Calculations on W2Mn2Ca3O12 (space group No. 1) with r²SCAN+U yield a largest local moment of 3.28 μB, a net magnetization of 0.00 T and an energy advantage of parallel spin alignment over the best alternative arrangement of -9 meV per magnetic atom. Calculations on half-Heusler AlLiSi with r²SCAN with the gap of HSE06, with independent particles yield an optical constant k of the film at 365 nm of 2.44 and a 365 nm refractive index (RI) of the film of 5.96. Calculations on CsCuPTeSe2 (space group P21/c) with r2SCAN meta-GGA yield a mean atomic volume of 31 Å³/atom. Calculations on the (001) surface of InSbO3 (space group Pnma) with r2SCAN meta-GGA yield an ionization energy of 5.7 eV. Calculations on CCTO (Ti4Cu3CaO12) with r²SCAN+U yield an enthalpy of formation of -2.6 eV atom⁻¹. Calculations on Ta2BeO4 (space group No. 194) with HSE06 hybrid DFT yield a calculated energy band gap of 2.6 eV. With r2SCAN meta-GGA, we obtain for SnTiZrPbO6 (space group No. 160) a crystal density of 6.84 g/cc, an energy relative to the most stable decomposition products of 102 meV per atom and a cohesive energy per atom of 5.93 eV atom⁻¹. With r²SCAN+U, we obtain for Mn7FeNO17 (space group P1) a calculated energy band gap of 1.4 eV. Calculations on Ba5O3Se2 (space group No. 71) with Meep, on r²SCAN+rVV10 with the gap of HSE06 yield a wire-grid polarizer extinction ratio at 193 nm of 38.4 dB and a transmittance of the wire-grid polariser at a wavelength of 193 nm of 25 %. With r2SCAN meta-GGA, we obtain for CaB6O4N4 (space group No. 15) (temperature: 300) a κ_ph ∥ c (300 K, BTE, r2SCAN) of 3.33 W/(m·K). With r²SCAN+rVV10, we obtain for Bi2Y3Te3 (space group No. 129) a B_0 of 53 GPa. Calculations on ScTaIr2BiSb (space group I-4) with r2SCAN meta-GGA yield a mean atomic volume of 21 Å³/atom. With r2SCAN meta-GGA, we obtain for NaTaTe2 (space group P63/mmc) a B_0 of 52 GPa. Calculations on WAl2SiON4 (space group No. 156) (temperature: 300) with HSE06+D3 yield a phonon thermal conductivity along c at room temperature from Boltzmann transport calculations with the HSE06 hybrid functional of 7.35 W/(m·K). Calculations on SbAsTe3 (space group No. 62) with perturbation theory (r²SCAN) yield a high-frequency dielectric constant ε_∞ used in the AMSET calculation of 26.2. With r²SCAN+U, we obtain for TiHf2O6 (space group No. 136) (temperature: 300) a phonon thermal conductivity in the c direction at room temperature from the BTE with r2SCAN+U force constants of 10.21 W/(m·K).